We ran r2SCAN meta-GGA on YCuS2 (P212121) (remark: signs depend on the cell's orientation) and found that its piezoelectric tensor component e$_{14}$ is 0.29 C/m2, its piezoelectric tensor component e$_{25}$ is 0.05 C/m2 and its piezoelectric tensor component e$_{36}$ is -0.09 C/m2.
We ran r2SCAN+rVV10 and HSE06 on half-Heusler CePdBi (remark: signs depend on the cell's orientation) and found that its piezoelectric tensor component e$_{14}$ is 0.16 C/m2.
We ran r2SCAN+U and HSE06 on MnP$_{4}$O$_{12}$ (P2$_{1}$, #4) (remark: signs depend on the cell's orientation) and found that its piezoelectric tensor component e$_{14}$ is 0.00 C/m2, its piezoelectric tensor component e$_{16}$ is 0.04 C/m2, its piezoelectric tensor component e$_{21}$ is -0.01 C/m2, its piezoelectric tensor component e$_{22}$ is 0.15 C/m2, its piezoelectric tensor component e$_{23}$ is 0.09 C/m2 and its piezoelectric tensor component e$_{25}$ is 0.05 C/m2.
When Y$_{3}$RuO$_{7}$ (Amm2, #38) is calculated with r2SCAN and HSE06 (remark: signs depend on the cell's orientation), the piezoelectric tensor component e$_{15}$ is 0.11 C/m2, the piezoelectric tensor component e$_{24}$ is -0.09 C/m2, the piezoelectric tensor component e$_{31}$ is 0.87 C/m2, the piezoelectric tensor component e$_{32}$ is -0.83 C/m2 and the piezoelectric tensor component e$_{33}$ is -3.28 C/m2.